DFT results

HSE06 on r2SCAN geometries run on amorphous indium-gallium oxide (3:1 In:Ga), O atom (bonded to 3 In; 3.93 Å from the defect) at interstitial H (charge -1; as a hydroxyl; nearest metals In at 2.5 Å, In at 2.5 Å, In at 2.8 Å, In at 3.0 Å and In at 3.3 Å) (remark: such values missed their lab check; a learned potential made the glass; it may ionize in a larger cell; metals trap two of the electrons, and in HSE06 such forms are almost never as stable as charge +1; includes a lasting rearrangement of the glass) finished: ¹⁷O NMR quadrupolar coupling parameter C_Q = 4.23 MHz
HSE06 on r2SCAN geometries run on amorphous phase of In-Ga-Zn-O with 3:2:1 cation stoichiometry, O atom (bonded to 1 In and 2 Ga; 2.83 Å from the defect) at an O vacancy (charge 0; the missing O was bonded to 2 In and 2 Ga; nearest metals Ga at 1.7 Å, Ga at 1.8 Å, In at 2.0 Å, In at 2.4 Å and In at 3.5 Å) (remark: such values missed their lab check; a learned potential made the glass; includes a lasting rearrangement of the glass) finished: ¹⁷O NMR quadrupolar coupling parameter C_Q = 4.81 MHz
HSE06 on r2SCAN geometries run on amorphous phase of In-Ga-Zn-O with 1:4:1 cation stoichiometry, O atom (bonded to 1 In and 2 Ga; 3.40 Å from the defect) at an O vacancy (charge 0; the missing O was bonded to 1 In and 2 Ga; nearest metals In at 1.2 Å, Ga at 1.6 Å, Ga at 3.2 Å, Ga at 3.3 Å and Ga at 3.4 Å) (remark: such values missed their lab check; a learned potential made the glass; includes a lasting rearrangement of the glass; the sign means little, as η is near 1) finished: ¹⁷O NMR quadrupolar coupling parameter C_Q = 4.21 MHz
r2SCAN meta-GGA run on amorphous phase of In-Ga-Zn-O with 4:2:3 cation stoichiometry, O atom (bonded to 2 In and 1 Ga; to 2 In, 1 Ga and 1 Zn without the defect; 2.71 Å from the defect) at interstitial H (charge -1; as H on metal; nearest metals Zn at 1.6 Å, In at 2.0 Å, Zn at 2.7 Å, Zn at 2.8 Å and Zn at 3.1 Å) (remark: such values missed their lab check; a learned potential made the glass; usually not the lowest form at this charge; includes a lasting rearrangement of the glass; the sign means little, as η is near 1) finished: ¹⁷O NMR quadrupolar coupling parameter C_Q = 3.89 MHz, EFG asymmetry parameter η = 0.97
LAK on r2SCAN geometries run on amorphous gallium-zinc oxide (1:1 Ga:Zn), O atom (bonded to 1 Ga and 2 Zn; to 1 Ga and 3 Zn without the defect; 2.10 Å from the defect) at interstitial H (charge +1; as a hydroxyl; nearest metals Ga at 2.4 Å, Zn at 2.6 Å, Zn at 2.9 Å, Ga at 3.2 Å and Zn at 3.2 Å) (remark: such values missed their lab check; a learned potential made the glass; includes a lasting rearrangement of the glass) finished: ¹⁷O NMR quadrupolar coupling parameter C_Q = -3.62 MHz
HSE06 on r2SCAN geometries run on amorphous phase of In-Ga-Zn-O with 1:2:1 cation stoichiometry, O atom (bonded to 3 Ga; 2.85 Å from the defect) at interstitial H (charge +1; as a hydroxyl; nearest metals Ga at 2.3 Å, Ga at 2.4 Å, In at 2.8 Å, Ga at 2.9 Å and In at 3.0 Å) (remark: such values missed their lab check; a learned potential made the glass; includes a lasting rearrangement of the glass; the sign means little, as η is near 1) finished: ¹⁷O NMR quadrupolar coupling parameter C_Q = 5.81 MHz
r2SCAN meta-GGA run on amorphous phase of In-Ga-Zn-O with 2:1:3 cation stoichiometry, O atom (bonded to 2 In and 2 Zn at 1.96 to 2.20 Å), quenched, defect-free, sample ID 5 (remark: such values missed their lab check; a learned potential made the glass) finished: ¹⁷O NMR quadrupolar coupling parameter C_Q = -2.39 MHz, EFG asymmetry parameter η = 0.22
HSE06 on r2SCAN geometries run on amorphous indium-gallium oxide (1:2 In:Ga), O atom (bonded to 3 Ga at 1.89 to 1.96 Å), quenched, defect-free, sample ID 4 (remark: such values missed their lab check; a learned potential made the glass) finished: ¹⁷O NMR quadrupolar coupling parameter C_Q = 6.06 MHz
r2SCAN meta-GGA run on amorphous indium-zinc oxide (5:1 In:Zn), O atom (bonded to 4 In; 3.18 Å from the defect) at an O vacancy holding one H (charge +1; as H on metal; the missing O was bonded to 3 In; nearest metals In at 1.9 Å, In at 2.0 Å, In at 2.1 Å, In at 3.6 Å and In at 3.7 Å) (remark: such values missed their lab check; a learned potential made the glass; the sign means little, as η is near 1) finished: ¹⁷O NMR quadrupolar coupling parameter C_Q = 1.92 MHz, EFG asymmetry parameter η = 0.97
HSE06 on r2SCAN geometries run on amorphous phase of In-Ga-Zn-O with 10:1:1 cation stoichiometry, O atom (bonded to 3 In at 2.05 to 2.16 Å), quenched, defect-free, sample ID 5 (remark: such values missed their lab check; a learned potential made the glass) finished: ¹⁷O NMR quadrupolar coupling parameter C_Q = 5.04 MHz
HSE06 on r2SCAN geometries run on amorphous phase of In-Ga-Zn-O with 2:1:2 cation stoichiometry, O atom (bonded to 2 In, 1 Ga and 1 Zn at 1.92 to 2.22 Å), quenched, defect-free, sample ID 7 (remark: such values missed their lab check; a learned potential made the glass) finished: ¹⁷O NMR quadrupolar coupling parameter C_Q = -2.47 MHz
r2SCAN meta-GGA run on amorphous indium-gallium oxide (1:5 In:Ga), O atom (bonded to 3 Ga at 1.84 to 1.89 Å) (the highest in coupling of 3 such), quenched, defect-free, sample ID 6 (remark: such values missed their lab check; a learned potential made the glass) finished: ¹⁷O NMR quadrupolar coupling parameter C_Q = 5.98 MHz, EFG asymmetry parameter η = 0.16
r2SCAN meta-GGA run on amorphous In-Ga-Zn oxide (In:Ga:Zn = 3:1:1), O atom (bonded to 1 In and 2 Zn; 3.06 Å from the defect) at an O vacancy (charge +2; the missing O was bonded to 2 In and 2 Zn; nearest metals Zn at 2.1 Å, In at 2.2 Å, In at 2.4 Å, Zn at 3.1 Å and In at 3.8 Å) (remark: such values missed their lab check; a learned potential made the glass) finished: ¹⁷O NMR quadrupolar coupling parameter C_Q = 4.70 MHz, EFG asymmetry parameter η = 0.79
r2SCAN meta-GGA run on amorphous gallium-zinc oxide (1:2 Ga:Zn), O atom (bonded to 2 Ga and 1 Zn at 1.85 to 2.02 Å), quenched, defect-free, sample ID 6 (remark: such values missed their lab check; a learned potential made the glass) finished: ¹⁷O NMR quadrupolar coupling parameter C_Q = 5.09 MHz, EFG asymmetry parameter η = 0.23
HSE06 on r2SCAN geometries run on In2O3 (amorphous), O atom (bonded to 4 In; 2.49 Å from the defect) at interstitial H (charge -1; as a hydroxyl; nearest metals In at 2.5 Å, In at 2.6 Å, In at 2.7 Å, In at 2.9 Å and In at 3.0 Å) (remark: such values missed their lab check; a learned potential made the glass; it may ionize in a larger cell; metals trap two of the electrons, and in HSE06 such forms are almost never as stable as charge +1) finished: ¹⁷O NMR quadrupolar coupling parameter C_Q = 2.59 MHz
HSE06 on r2SCAN geometries run on amorphous In-Zn oxide (In:Zn = 1:5), O atom (bonded to 3 In and 1 Zn; 3.00 Å from the defect) at interstitial H (charge -1; as H on metal; nearest metals Zn at 1.7 Å, Zn at 1.7 Å, Zn at 2.1 Å, Zn at 2.6 Å and In at 3.1 Å) (remark: such values missed their lab check; a learned potential made the glass; usually not the lowest form at this charge; the sign means little, as η is near 1) finished: ¹⁷O NMR quadrupolar coupling parameter C_Q = -1.93 MHz
HSE06 on r2SCAN geometries run on amorphous indium-gallium oxide (2:1 In:Ga), O atom (bonded to 2 In and 1 Ga; 2.99 Å from the defect) at an O vacancy holding one H (charge +1; as H on metal; the missing O was bonded to 2 In and 1 Ga; nearest metals Ga at 1.9 Å, In at 2.1 Å, In at 2.2 Å, In at 3.4 Å and In at 3.6 Å) (remark: such values missed their lab check; a learned potential made the glass) finished: ¹⁷O NMR quadrupolar coupling parameter C_Q = -6.52 MHz
r2SCAN meta-GGA run on amorphous gallium-zinc oxide (5:1 Ga:Zn), O atom (bonded to 1 Ga and 2 Zn; 3.59 Å from the defect) at interstitial H (charge -1; as H on metal; nearest metals Ga at 1.5 Å, Zn at 2.2 Å, Ga at 2.7 Å, Ga at 3.0 Å and Ga at 3.3 Å) (remark: such values missed their lab check; a learned potential made the glass; usually not the lowest form at this charge; includes a lasting rearrangement of the glass) finished: ¹⁷O NMR quadrupolar coupling parameter C_Q = 5.24 MHz, EFG asymmetry parameter η = 0.46
LAK on r2SCAN geometries run on amorphous indium-zinc oxide (1:3 In:Zn), O atom (bonded to 1 In and 2 Zn; 3.21 Å from the defect) at interstitial H (charge +1; as a hydroxyl; nearest metals Zn at 2.3 Å, Zn at 2.4 Å, In at 2.6 Å, In at 2.8 Å and In at 2.9 Å) (remark: such values missed their lab check; a learned potential made the glass) finished: ¹⁷O NMR quadrupolar coupling parameter C_Q = -1.72 MHz
r2SCAN meta-GGA run on amorphous phase of In-Ga-Zn-O with 2:1:1 cation stoichiometry, O atom (bonded to 3 In and 1 Ga; 2.96 Å from the defect) at an O vacancy (charge 0; the missing O was bonded to 1 In, 2 Ga and 1 Zn; nearest metals Ga at 1.6 Å, Ga at 1.6 Å, In at 2.2 Å, Zn at 2.4 Å and In at 3.7 Å) (remark: such values missed their lab check; a learned potential made the glass) finished: ¹⁷O NMR quadrupolar coupling parameter C_Q = -1.42 MHz, EFG asymmetry parameter η = 0.62
HSE06 on r2SCAN geometries run on amorphous indium-zinc oxide (2:1 In:Zn), O atom (bonded to 3 In and 1 Zn at 2.05 to 2.36 Å), quenched, defect-free, sample ID 5 (remark: such values missed their lab check; a learned potential made the glass) finished: ¹⁷O NMR quadrupolar coupling parameter C_Q = -2.32 MHz
r2SCAN meta-GGA run on amorphous Ga-Zn oxide (Ga:Zn = 2:1), O atom (bonded to 2 Ga and 2 Zn; 3.07 Å from the defect) at an O vacancy (charge 0; the missing O was bonded to 2 Ga and 1 Zn; nearest metals Zn at 1.3 Å, Ga at 1.6 Å, Ga at 2.8 Å, Ga at 3.2 Å and Ga at 3.5 Å) (remark: such values missed their lab check; a learned potential made the glass; includes a lasting rearrangement of the glass) finished: ¹⁷O NMR quadrupolar coupling parameter C_Q = -3.89 MHz, EFG asymmetry parameter η = 0.69
HSE06 on r2SCAN geometries run on amorphous phase of In-Ga-Zn-O with 5:1:6 cation stoichiometry, O atom (bonded to 4 In; 3.44 Å from the defect) at an O vacancy with one H 2.5 Å away (charge -1; as H on metal; the missing O was bonded to 3 In; the metals nearest to the vacant site are In at 1.9 Å, In at 2.2 Å, In at 2.4 Å, In at 2.5 Å and Ga at 3.6 Å) (remark: such values missed their lab check; a learned potential made the glass; it may ionize in a larger cell; metals trap two of the electrons, and in HSE06 such forms are almost never as stable as charge +1; includes a lasting rearrangement of the glass) finished: ¹⁷O NMR quadrupolar coupling parameter C_Q = 2.43 MHz
HSE06 on r2SCAN geometries run on amorphous In-Ga-Zn oxide (In:Ga:Zn = 1:3:6), O atom (bonded to 1 In, 1 Ga and 2 Zn; 2.36 Å from the defect) at interstitial H (charge -1; as H on metal; nearest metals Zn at 1.6 Å, Zn at 1.9 Å, Zn at 2.7 Å, Ga at 2.9 Å and Zn at 3.3 Å) (remark: such values missed their lab check; a learned potential made the glass; usually not the lowest form at this charge; includes a lasting rearrangement of the glass) finished: ¹⁷O NMR quadrupolar coupling parameter C_Q = 4.16 MHz
HSE06 on r2SCAN geometries run on amorphous Ga-Zn oxide (Ga:Zn = 1:5), O atom (bonded to 1 Ga and 3 Zn; 2.54 Å from the defect) at an O vacancy (charge +2; the missing O was bonded to 1 Ga and 2 Zn; nearest metals Ga at 1.8 Å, Zn at 2.1 Å, Zn at 2.5 Å, Zn at 3.2 Å and Zn at 3.6 Å) (remark: such values missed their lab check; a learned potential made the glass) finished: ¹⁷O NMR quadrupolar coupling parameter C_Q = 3.02 MHz
r2SCAN meta-GGA run on amorphous phase of In-Ga-Zn-O with 2:3:1 cation stoichiometry, O atom (bonded to 1 In and 2 Ga at 1.84 to 2.07 Å), quenched, defect-free, sample ID 7 (remark: such values missed their lab check; a learned potential made the glass) finished: ¹⁷O NMR quadrupolar coupling parameter C_Q = 5.73 MHz, EFG asymmetry parameter η = 0.34
HSE06 on r2SCAN geometries run on amorphous phase of In-Ga-Zn-O with 1:1:2 cation stoichiometry, O atom (bonded to 1 Ga and 2 Zn at 1.82 to 1.97 Å), quenched, defect-free, sample ID 8 (remark: such values missed their lab check; a learned potential made the glass; the sign means little, as η is near 1) finished: ¹⁷O NMR quadrupolar coupling parameter C_Q = 4.61 MHz
r2SCAN meta-GGA run on amorphous phase of In-Ga-Zn-O with 4:1:1 cation stoichiometry, O atom (bonded to 4 In and 1 Zn; 3.10 Å from the defect) at an O vacancy (charge 0; the missing O was bonded to 4 In; nearest metals In at 1.9 Å, In at 2.2 Å, In at 2.3 Å, In at 2.7 Å and In at 3.9 Å) (remark: such values missed their lab check; a learned potential made the glass) finished: ¹⁷O NMR quadrupolar coupling parameter C_Q = -1.18 MHz, EFG asymmetry parameter η = 0.11
r2SCAN meta-GGA run on amorphous indium-zinc oxide (1:2 In:Zn), O atom (bonded to 1 In and 3 Zn; 2.93 Å from the defect) at interstitial H (charge -1; as a hydroxyl; nearest metals Zn at 2.7 Å, In at 2.7 Å, Zn at 2.8 Å, Zn at 3.1 Å and Zn at 3.1 Å) (remark: such values missed their lab check; a learned potential made the glass; it may ionize in a larger cell; metals trap two of the electrons, and in HSE06 such forms are almost never as stable as charge +1; includes a lasting rearrangement of the glass) finished: ¹⁷O NMR quadrupolar coupling parameter C_Q = 2.00 MHz, EFG asymmetry parameter η = 0.23
HSE06 on r2SCAN geometries run on amorphous phase of In-Ga-Zn-O with 1:3:2 cation stoichiometry, O atom (neighbours Ga at 1.84 Å (which has 4 O), Ga at 1.86 Å (4 O), In at 2.24 Å (5 O); 2.74 Å from the defect) at an O vacancy holding one H (charge +1; as H on metal; the missing O was bonded to 2 In and 1 Ga; nearest metals In at 1.9 Å, In at 2.1 Å, Ga at 2.8 Å, Zn at 3.3 Å and Ga at 3.4 Å) (remark: such values missed their lab check; a learned potential made the glass) finished: ¹⁷O NMR quadrupolar coupling parameter C_Q = 6.35 MHz, EFG asymmetry parameter η = 0.38
r2SCAN meta-GGA run on amorphous In-Zn oxide (In:Zn = 1:1), O atom (of a hydroxyl; neighbours Zn at 2.03 Å (which has 5 O), In at 2.27 Å (6 O), In at 2.36 Å (5 O); H at 0.984 Å; 0.98 Å from the defect) at interstitial H (charge +1; as a hydroxyl; nearest metals Zn at 2.5 Å, Zn at 2.6 Å, Zn at 2.6 Å, In at 2.6 Å and In at 2.8 Å) (remark: such values missed their lab check; a learned potential made the glass) finished: ¹⁷O NMR quadrupolar coupling parameter C_Q = -5.04 MHz, EFG asymmetry parameter η = 0.38
r2SCAN meta-GGA run on amorphous In-Ga-Zn oxide (In:Ga:Zn = 1:1:4), O atom (bonded to 2 In and 2 Zn; 2.49 Å from the defect) at interstitial H (charge -1; as a hydroxyl; nearest metals Zn at 2.5 Å, In at 2.6 Å, Zn at 2.9 Å, In at 2.9 Å and Zn at 3.4 Å) (remark: such values missed their lab check; a learned potential made the glass; metals trap two of the electrons, and in HSE06 such forms are almost never as stable as charge +1; includes a lasting rearrangement of the glass) finished: ¹⁷O NMR quadrupolar coupling parameter C_Q = -2.64 MHz, EFG asymmetry parameter η = 0.17